First-principles data

| compound | system | functional | remark | net number of Mo atoms deposited per unit area per cycle at 200 °C [atoms/nm²] | net number of Mo atoms deposited per unit area per cycle at 300 °C [atoms/nm²] |
|---|---|---|---|---|---|
| thermal ALD of Mo on Mo(110) from Mo((CH3)3CN)2Cl2, then AlH3(N(CH3)3) | doses: 10 Pa for 2 s then 100 Pa for 10 s, with 5 s purges | a mean-field microkinetic model on r2SCAN+rVV10//rev-vdW-DF2 (worse than guessing on published processes) | this model missed its lab check; the model has no sink for the precursor's carbon, so any that stays limits growth; the cycles deposit an excess of the co-reactant's metal, with solid AlN favoured; the co-reactant alone keeps depositing its own metal | 0.00 | 0.019 |